Simulation summary

According to r2SCAN, Mg₃Os₆TaTi₂ (space group Cmmm) has a mean distance from Ti to its 8 nearest neighbours of 2.655 Å.
At the r2SCAN level, Ti3V2Al (space group Cmmm) shows a mean distance from Ti to its 8 nearest neighbours of 2.724 Å.